Simulation summary

surface reaction Rh(CH3)(CO)2(ads) + H(ads) → Rh(CO)2(ads) + CH4(ads) on Rh(100) / harmonic transition-state theory on rev-vdW-DF2 (remark: this method missed its lab check on barriers; the saddle is only one stage's, and another may be higher; DFT didn't follow the whole path) / log10 of the forward rate constant in s⁻¹ at 200 °C, per site at unit coverages 7.1 / log10 of the forward rate constant in s⁻¹ at 300 °C, per site at unit coverages 8.1 / log10 of the forward rate constant in s⁻¹ at 400 °C, per site at unit coverages 8.9 / log10 kb (s⁻¹ per site, unit coverages) at 300 °C 5.8
a-InGaZnO (In:Ga:Zn = 1:4:1), O atom (neighbours Ga at 1.83 Å (which has 4 O), Ga at 1.96 Å (4 O), Zn at 1.98 Å (4 O); 2.56 Å from the defect) at an O vacancy holding one H (charge +1; as H on metal; the missing O was bonded to 2 Ga and 1 Zn; nearest metals Zn at 1.6 Å, Ga at 1.7 Å, Ga at 3.1 Å, Ga at 3.1 Å and Ga at 3.3 Å) / LAK on r2SCAN geometries (remark: such values missed their lab check; a learned potential made the glass) / ¹⁷O quadrupole coupling constant (C_Q) 4.77 MHz / asymmetry ηQ of the quadrupole coupling tensor 0.20
bond-breaking step NH3* → NH2* + H* on iodine-precovered molybdenum (110), 6.2 I nm⁻², simulation cell of 1.12 nm² in the surface plane / harmonic transition-state theory on RPBE//rev-vdW-DF2 / 200 °C forward rate constant, log10(k/s⁻¹) 2.3 / 300 °C forward rate constant, log10(k/s⁻¹) 4.1 / 400 °C forward rate constant, log10(k/s⁻¹) 5.3 / log10 kb (s⁻¹ per site, unit coverages) at 300 °C 0.3
amorphous InGaZnO4 with 6.9 OH per nm², band of the bend of OH bonded to In and Zn (the higher in wavenumber of 2 such; one mode per cell) at the reacting site before the step O-H* + O-SiH2(NEt2)* → (O)2SiH2* + HNEt2 (earlier: SiH2(NEt2)2 binds at O-H and loses NEt2 as HNEt2), 1.2 nm² cell / PBEsol (remark: not checked against measurements; one small patch, and a learned potential made the glass; rough, from few k-points) / absolute IR intensity A per cell (E ∥ surface, both directions summed) 130 km/mol
exchange reaction AlH(C2H5)(CH3)(g) + Zn(C2H5)2(g) → AlH(C2H5)2(g) + Zn(C2H5)(CH3)(g) / collision-limit rate theory on ωB97M-V//ωB97X-D3(BJ) (remark: not checked against measurements; no saddle was found, and the real rate may be far lower) / log10 of the upper-bound bimolecular rate constant in cm³/(molecule·s) at 100 °C (high-pressure limit) -9.7 / log10 of the upper-bound bimolecular rate constant in cm³/(molecule·s) at 200 °C (high-pressure limit) -9.7 / log10 of the upper-bound bimolecular rate constant in cm³/(molecule·s) at 300 °C (high-pressure limit) -9.7 / log10 of the upper-bound bimolecular rate constant in cm³/(molecule·s) at 400 °C (high-pressure limit) -9.7
Si-O bond breaking by HF2⁻(aq) in SiO2 modeled as a SiF3-OSiH3 cluster, no explicit water beyond the model, etchant concentration 1 mol·L⁻¹, associative mechanism / ωB97M-V/SMD//B3LYP-D4 (remark: this method missed its lab check; with so few waters the barrier may be far off) / gas-phase ΔEel part of the activation Gibbs energy at 25 °C 91.6 kJ/mol / continuum solvation contribution to the Gibbs energy of activation at 25 °C -24.6 kJ/mol / ΔZPE‡ at 25 °C -9.9 kJ/mol / finite-temperature enthalpy correction to the Gibbs free energy barrier (without ZPVE) at 25 °C -1.9 kJ/mol / −TΔS contribution to ΔG‡ at 25 °C 5.4 kJ/mol
Si3Ge (space group P-4m2) in which O replaces 6.25% of the Ge atoms (7.5×10²⁰ cm⁻³), ordered alloy, periodic array of neutral dopants, at the undoped r2SCAN lattice, site symmetry mm2, no spin-orbit coupling / HSE06 on r2SCAN geometries (remark: not checked against measurements) / valence-band shift ΔEv relative to the undoped crystal, aligned at the host cores -0.178 eV / spectral weight PKm(k) of the valence band edge state 76 % / fraction of the valence band edge state on oxygen 1.6 % / shift of the conduction band minimum on doping, referenced to the host atomic cores 0.213 eV / Bloch character retained by the conduction band edge 83 % / fraction of the conduction band edge state on oxygen 3.6 %
CH2CHCH2 adsorbed on Al/Co-terminated CoAl(110) precovered with 6.6 AlCl per nm², 0.91 nm² cell / RPBE//rev-vdW-DF2 (remark: the same calculation in rev-vdW-DF2 missed its lab check on clean surfaces; an adsorbed state may be short-lived) / formation energy (reference species: CH4(g), H2(g)) 4.77 eV / change in adsorption energy relative to the clean surface (positive = weaker binding) 1.68 eV
CF2O adsorbate on Pt(111) / r2SCAN+rVV10//rev-vdW-DF2 (remark: the same calculation in rev-vdW-DF2 missed its lab check) / surface binding energy of the adsorbate, Eb (negative if bound) -0.31 eV / E_f (vs. H2O(g), CH4(g), HF(g), H2(g)) 2.69 eV
planar-constrained hexagonal h-AlN doped with Hf on 6.25% of cation sites and charge-balanced by 2.08% cation vacancies, epitaxially strained to the (0001) plane of the wurtzite phase at +1% biaxial strain, single Al44Hf3N48 SQS / r2SCAN+rVV10 / cell volume normalised by the number of cation sites 19.26 Å^3 / ratio of the c to the a lattice parameter 1.396 / average in-plane stress (positive = tensile, negative = compressive) -22.6 GPa
C-doped InAlP2 (P4̅m2), 1.56% C_P, 3.4×10²⁰ cm⁻³, ordered-alloy model without spin-orbit coupling, periodic arrangement of neutral dopant atoms, undoped bulk r2SCAN cell dimensions / r2SCAN (remark: the same calculation in HSE06 missed its lab check) / hole optical effective mass 0.600 m_0 / unscreened free-carrier plasma energy 0.884 eV
hydroxyl-covered monoclinic ZrO2(-111) with a bridging OH density of 4.5 × 10¹⁴ cm⁻², surface Zr atom (bonded to 6 O, and to S of the adsorbate; 1.6 Å below the adsorbate-free surface's top heavy atom) beside intact adsorbed PhSH, adsorption density 0.75 nm⁻² / HSE06 ΔSCF on r2SCAN+rVV10 geometries (remark: its lab check passed, but had no case like this; at best metastable, as a reacted form is lower; less sure for a transition metal in a compound) / EB(Zr 3d5/2) − EB(substrate Zr 3d5/2) -0.32 eV
AlMe2(OiPr) adsorbed on GaN(0001), with NH2 on three in four of the top Ga atoms and NH3 on the rest, associative (non-dissociative) adsorption at 0.95 nm⁻² / rev-vdW-DF2//r2SCAN+rVV10 (remark: not checked against measurements; the slab has an unscreened polarization field; counts from the monomer, though the vapour can be largely dimers) / adsorption energy, negative when adsorption is favourable -1.28 eV
the gas-phase silylation RuCl4 + SiH2Cl2 → Ru(SiHCl2)Cl3 + HCl / PBE0-D3(BJ) on a saddle from the learned potential OrbMol-v2 (remark: not checked against measurements; DFT didn't confirm this saddle; a ground state's spin is unsure) / triplet transition-state electronic energy versus separated reactants 0.3 kJ/mol
substitutional Ge on the Ru site in amorphous Ru46W28N26, unweighted average over sites / r2SCAN (remark: a learned potential made the glass) / Bader charge on the Ge atom 0.30 e / volume of the Bader basin of Ge 12.8 Å^3 / local magnetic moment of Ge 0 μB / dNN of Ge 2.21 Å
a-GaZnO (Ga:Zn = 5:1), O atom (neighbours Ga at 1.84 Å (which has 4 O), Zn at 2.04 Å (3 O), Zn at 2.06 Å (4 O), Zn at 2.10 Å (5 O); 2.65 Å from the defect) at an O vacancy (charge 0; the missing O was bonded to 1 Ga and 2 Zn; nearest metals Ga at 1.5 Å, Zn at 1.6 Å, Zn at 2.5 Å, Ga at 3.2 Å and Ga at 3.5 Å) / LAK with a full core hole on r2SCAN geometries (remark: such values missed their lab check; a learned potential made the glass) / shift in the O K-edge absorption threshold with respect to the same atom without the defect 0.08 eV / shift in the center of gravity of the O K-edge absorption relative to the same atom without the defect -0.04 eV